Computed values

1. β-Y2Si2O7 (C2/m), Pd substituting for Y, 1 in 6: CAM-B3LYP calculated energy gap between occupied and unoccupied states 5.697 eV, total magnetic moment per cell 1 μB, max. atomic spin moment m_s 0.661 μB
2. antiperovskite Ti3InN, phosphorus dopant on a nitrogen site (PN), 1 in 8: HSE calculated energy gap between occupied and unoccupied states 0.000 eV
3. CrF5 (Pbcm), O substituting for F (site 3 of 4), 1 in 20: HSE calculated energy gap between occupied and unoccupied states 2.964 eV, total magnetic moment per cell 3 μB, max. atomic spin moment m_s 0.903 μB
4. Ga8Te3Se5 (Pm): rVV10 calculated energy gap between occupied and unoccupied states 0.079 eV
5. NiBi2F8, neutral fluorine-site vacancy (VF) (next to 1 Ni) in a sheet, 33-atom cell: HSE calculated energy gap between occupied and unoccupied states 1.894 eV, total magnetic moment per cell 5 μB, max. atomic spin moment m_s 1.797 μB
6. Cd3Hg3SeTe5 (Cm), sulfur dopant on a tellurium site (STe) (site 4 of 5), 20% S: TM calculated energy gap between occupied and unoccupied states 0.078 eV
7. InGa2As3 (P1), neutral native gallium interstitial (Ga_i), 36-atom cell: GGA-PBEsol calculated energy gap between occupied and unoccupied states 0.000 eV
8. ZnSnSb2 (I-42d), Mn substituting for Sn, 25% Mn: HSE (remark: doubtful: the moment doesn't fit the electron count, so bands are partly filled on this k-mesh) calculated energy gap between occupied and unoccupied states 0.000 eV, total magnetic moment per cell 4 μB, max. atomic spin moment m_s 4.291 μB
9. KInH (R-3m): SCAN calculated energy gap between occupied and unoccupied states 0.000 eV
10. chalcopyrite CdGeAs2, lithium dopant on a germanium site (LiGe), 25% Li: HSE calculated energy gap between occupied and unoccupied states 0.000 eV
11. rock-salt InN, silver dopant on an indium site (AgIn), 1 in 16: HSE calculated energy gap between occupied and unoccupied states 0.000 eV
12. IrAsTe (Pmn21), neutral As vacancy, 24-atom cell: MGGAC calculated energy gap between occupied and unoccupied states 0.000 eV
13. Ta2RuSi2 (C2/m), neutral Si vacancy, 30-atom cell: HSE calculated energy gap between occupied and unoccupied states 0.000 eV
14. stannite Cu2CdSiTe4, germanium dopant on a tellurium site (GeTe), 25% Ge: LDA calculated energy gap between occupied and unoccupied states 0.000 eV
15. BaPt4As6 (C2/c), silicon dopant on an arsenic site (SiAs) (site 1 of 3), 8.33% Si: optB86b-vdW calculated energy gap between occupied and unoccupied states 0.000 eV
16. Pb2SeTe (P4/nmm), neutral tellurium-site vacancy (VTe), 32-atom cell: HSE (remark: doubtful: the moment doesn't fit the electron count, so bands are partly filled on this k-mesh) calculated energy gap between occupied and unoccupied states 0.000 eV, total magnetic moment per cell 0.746 μB, max. atomic spin moment m_s 0.137 μB
17. CsNaPtAs2 (C2/c), neutral arsenic-site vacancy (VAs), 30-atom cell: GGA-PBEsol calculated energy gap between occupied and unoccupied states 0.000 eV
18. Hf2TiS4Se2 (P-3m1), arsenic dopant on a selenium site (AsSe), 1 in 8: mBEEF calculated energy gap between occupied and unoccupied states 0.000 eV
19. GaS (R-3m), chromium dopant on a sulfur site (CrS), 25% Cr: DD-r2SCANH calculated energy gap between occupied and unoccupied states 0.000 eV
20. Ga8P5As3 (R3m), neutral phosphorus-site vacancy (VP) (site 5 of 5), 48-atom cell: HSE calculated energy gap between occupied and unoccupied states 0.000 eV
21. ZrRu2Sn (P4/mmm), neutral tin-site vacancy (VSn), 32-atom cell: HSE calculated energy gap between occupied and unoccupied states 0.000 eV
22. c-Zr3N4 (I-43d), Ru substituting for Zr, 1 in 12: HSE calculated energy gap between occupied and unoccupied states 0.885 eV
23. BaV2P4O14 (P-1), Cd substituting for V, 1 in 4: HSE calculated energy gap between occupied and unoccupied states 2.141 eV, total magnetic moment per cell 5 μB, max. atomic spin moment m_s 1.665 μB
24. In5P3As2 (C2), Zn substituting for In (site 3 of 3), 1 in 20: HSE calculated energy gap between occupied and unoccupied states 0.000 eV
25. Ga2BP3 (P3m1), neutral B vacancy (site 1 of 2), 48-atom cell: HSE calculated energy gap between occupied and unoccupied states 0.000 eV, max. atomic spin moment m_s 0.137 μB
26. Y11ScPd2Ni2 (P1), middle pair: HSE calculated energy gap between occupied and unoccupied states 0.000 eV
27. Mg14CoGe13O42 (R3): HSE calculated energy gap between occupied and unoccupied states 3.023 eV, max. atomic spin moment m_s 1.206 μB
28. CdSiP2 (I-42d), Ni substituting for Cd, 1 in 10: PBEsol0 calculated energy gap between occupied and unoccupied states 1.638 eV
29. Pb8S5SeTe2 (P2/m), neutral Pb-on-S antisite (site 3 of 3), 32-atom cell: r²SCAN calculated energy gap between occupied and unoccupied states 0.000 eV
30. AgBC4N4 (P-43m), palladium dopant on a silver site (PdAg), 1 in 4: GGA-PBEsol calculated energy gap between occupied and unoccupied states 0.991 eV
31. In2PAs (R3): r²SCAN calculated energy gap between occupied and unoccupied states 0.021 eV
32. Ga7P3As4 (R3m), neutral As vacancy (site 2 of 4), 42-atom cell: HSE calculated energy gap between occupied and unoccupied states 0.000 eV